DFT results

crystal, space group, case, theory, remark, result
amorphous Ga-Zn-O with Ga:Zn = 1:1, -, "O atom (bonded to 2 Ga and 1 Zn; 2.78 Å from the defect) at interstitial H (charge +1; as a hydroxyl; nearest metals Ga at 2.4 Å, Zn at 2.4 Å, Ga at 2.7 Å, Ga at 2.7 Å and Zn at 2.9 Å)", LAK on r2SCAN geometries, such values missed their lab check; a learned potential made the glass; includes a lasting rearrangement of the glass, ¹⁷O C_Q 5.46 MHz
Se vacancy with added 2 F near the interface of amorphous Al2O3 on monolayer WSe2, -, "located in the single layer of WSe2, 1.6 Å off interface #1", HSE06+D3(BJ), one site in one model; this method missed its lab check, "isotropic W-183 hyperfine coupling constant of the atom with the largest spin density, charge state -1 15.1 MHz"
dissociation of adsorbed CH3CH(CH3)NCCH3 into adsorbed CH3CH(CH3)NCCH2 and H on Ni/Si-terminated NiSi(010) (b < a < c setting), -, -, harmonic transition-state theory on RPBE//rev-vdW-DF2, -, "log10(k_f/s⁻¹) at 200 °C 2.3; log10(k_f/s⁻¹) at 300 °C 4.1; log10(k_f/s⁻¹) at 400 °C 5.4; common logarithm of the rate constant of the back reaction in s⁻¹ per site, at 300 °C and unit coverages 5.4"
*SiH(CH3)3 → *Si(CH3)3 + *H over Pt(111), -, -, RPBE//rev-vdW-DF2, "the path may rise further; it probably has a faster way to split; only an estimate, as no saddle converged; the reactant is unbound in this method, so this means little", forward activation barrier from the adsorbed reactant 0.69 eV
rutile SnO2, P4_2/mnm, "carbon-on-oxygen substitution, total spin moment of 0 μB in the 0 charge state and 1 μB in the -1 charge state", r2SCAN meta-GGA, one charge is never the lowest (negative U); a lower electronic state was found; such energies were too low in their lab check, vertical optical transition energy for electron ionization at q = -1 1.30 eV; vertical photoluminescence energy for hole capture at charge -1 0.48 eV
near-interface H interstitial at Si3N4 on GaN(1-100), -, "site in a-Si3N4 at 0.8 Å from interface no. 2, bound to 1 N in the +1 state and to 1 Ga plus 1 Si in the -1 state", TASK, one site in one model; the same calculation in HSE06 missed its lab check, U_eff (q = 0) -3.81 eV
amorphous In-Zn oxide (In:Zn = 5:1), -, "In atom (bonded to 6 O; 2.72 Å from the defect) at interstitial H (charge -1; as a hydroxyl; nearest metals Zn at 2.5 Å, Zn at 2.6 Å, In at 2.7 Å, In at 2.7 Å and In at 2.8 Å)", HSE06 on r2SCAN geometries, "such values missed their lab check, which had only other elements; a learned potential made the glass; it may ionize in a larger cell; metals trap two of the electrons, and in HSE06 such forms are almost never as stable as charge +1", indium-115 quadrupolar coupling C_Q 149 MHz
the gas-phase ligand exchange VOCl3 + SiH(CH3)3 → VH(O)Cl2 + SiCl(CH3)3, -, -, PW6B95-D3(BJ)//ωB97X-D3(BJ), not checked against measurements, ΔH_rxn at 298 K 20.4 kJ mol⁻¹
gas-phase ion-pair formation e⁻ + MoCl3(NMe2) → MoCl3⁻ + NMe2⁺ (rearranged) + e⁻, -, -, PBE0-D3(BJ)//ωB97X-D3(BJ), not checked against measurements, minimum energy thermochemically required for the reaction at 0 K 6.30 eV
the reaction Rh(EtCp)(cod)* → Rh(EtCp)* + cod* on Rh(211) precovered with 7.9 NH per nm², -, "1.78 nm² cell, cod: 1,5-cyclooctadiene", harmonic transition-state theory on r2SCAN+rVV10//rev-vdW-DF2, "the same calculation in rev-vdW-DF2 missed its lab check on clean surfaces' barriers; the energy of spin polarization is rev-vdW-DF2's; DFT didn't follow the whole path; the slab's lower magnetic state isn't used; may be too fast, as any rise to the separated fragments isn't counted", log10(k_f/s⁻¹) at 200 °C -6.0; log10(k_f/s⁻¹) at 300 °C -2.6; log10(k_f/s⁻¹) at 400 °C -0.2; decadic logarithm of the reactive sticking coefficient at 300 °C in the absence of blocking by the layer -10.3
shorted metal-ferroelectric-metal structure of Pca2_1 Hf0.5Zr0.5O2(001) with O-terminated RuO2(100) as top and bottom electrodes, -, "8 cation planes thick, ordered alloy, rutile RuO2 strained to fit the film, abrupt single-domain model, polarization counted from cubic fluorite, with 1/2 O removed and 1/2 N added for each outermost cation at its top interface, polarized toward the top interface, at the interface that the polarization points toward", r2SCAN+rVV10, not checked against measurements; an electrode reconstructed; the film became distorted at an interface; the film reconstructed here, "areal density of Hf(film)–Ru(electrode) contacts 7.6 per nm²; d_min(Hf_film–Ru_electrode) 2.70 Å; average Hf–Ru contact length (Hf in the film, Ru in the electrode) 3.33 Å; areal density of Zr(film)–Ru(electrode) contacts 7.6 per nm²; d_min(Zr_film–Ru_electrode) 2.99 Å; average Zr–Ru contact length (Zr in the film, Ru in the electrode) 3.25 Å"
a bilayer of PtSSe (Se-Pt-S from the bottom) on H-MoTe2 in AbA CbA stacking, -, "sites lettered from the bottom, anions in capitals, strained to a common lattice", r2SCAN+rVV10, not checked against measurements, energy measured from that of the AbA BaC registry 20.96 meV per unit cell; interlayer spacing d (between the facing atomic planes) 3.419 Å; potential step (top vacuum minus bottom vacuum) -860.2 mV; interlayer shear mode (SM) frequency for rigid layers 11.6 1/cm; rigid-layer breathing mode frequency 21.9 1/cm; net electron gain of the top layer from the bottom layer 3.98 ×10¹² cm⁻²